We ran r2SCAN+U on Sr16V12O39 (P1) and found that its volume per atom is 12.5 Å³/atom.

We ran r²SCAN on Rb2KMg3H9 (P63/mmc) and found that its volume per atom is 13.9 Å³/atom.